At the GW (G0W0 from PBE) level, galena (PbS) (Fm-3m) shows a calculated smallest direct gap of 0.717 eV. When it is measured, the smallest direct gap is 0.41 eV (rocksalt, 300 K).

According to r²SCAN+SOC, hexagonal Al3RuHf2 (P63/mmc) has a formation energy of -0.7 eV per atom.

At the B1WC level, monoclinic AlLaPAs (Cm) shows a calculated smallest direct gap of 0.814 eV and a median energy of the optical transitions of 4.069 eV.

At the PBEsol level, YCuGa (C2/m) shows a lowest optical phonon at the zone centre (negative if imaginary) of 80.91 cm⁻¹.

According to r2SCAN, orthorhombic HfLu3N4 (Cmmm) has a density of 12.36 g/cm³, a mean distance to the nearest neighbour of 2.304 Å, a lattice constant a of 6.621 Å, a lattice constant b of 9.342 Å, a lattice constant c of 3.300 Å and a mean distance from the Lu site to its 6 nearest neighbours of 2.358 Å.

According to DSH, triclinic C6H16Al2Cl4N2 (P-1) has a calculated band gap of 9.3 eV.

According to WC, ScTiHf2Pd12 (I4/mmm) (-1.5% uniaxial strain along [100], other dimensions held) has a density of states within about 0.4 eV of the Fermi level of 0.159 states/eV per atom.

According to r2SCAN, rhombohedral Mo2O3 (R-3c) (-2% uniaxial strain along [11-20]) has a density of states within about 0.2 eV of the Fermi level of 0.125 states/eV per atom, an energy relative to the unstrained cell of 4.483 meV/atom and a uniaxial stress, positive in tension of -6.823 GPa.

According to EAM (force field), orthorhombic Al6NiPtTi4 (Imm2) (-0.5% biaxial strain in the (001) plane) has an energy relative to the unstrained cell of 0.259 meV/atom and a mean in-plane stress, positive in tension of -0.527 GPa.

According to HSE06, tetragonal NiPt2Fe (P4/mmm) (+2.25% shear strain between [110] and [001]) has a magnetic moment of 1.4 μB per atom.

At the PET-OMAD-S (machine-learned potential) level, rhombohedral RhCsS2 (R3m) shows a bulk modulus of 69 GPa.

According to vdW-DF3-opt1, tetragonal WZr4Ge3 (I4/mcm) has a formation energy of -0.7 eV per atom.

At the EAM (force field) level, hexagonal Al3AgTi2 (P63/mmc) (remark: doubtful: it relaxed to a cell whose proportions differ from the given one's by over 8%) shows a bulk modulus of 80 GPa.

At the PBEsol level, monoclinic CuPdRh6 (C2) shows a calculated band gap of 0.0 eV.

At the PET-MAD-S 1.6 (machine-learned potential) level, monoclinic CdAuTlS2 (P2/c) (on the lattice of TlAgCdS2) shows a shear modulus (Hill average) of 6.42 GPa, a Young's modulus (Hill average) of 17.54 GPa, a Poisson's ratio (Hill average) of 0.366, a longitudinal speed of sound in a polycrystal of 2.038 km/s, a transverse speed of sound in a polycrystal of 0.937 km/s and an elastic Debye temperature of 105.8 K.

According to PBEsol, tetragonal Mo3GeSi5 (I4mm) (+1% biaxial strain in the (110) plane) has a density of states within about 0.2 eV of the Fermi level of 0.102 states/eV per atom, an energy relative to the unstrained cell of 4.335 meV/atom and a mean in-plane stress, positive in tension of 5.079 GPa.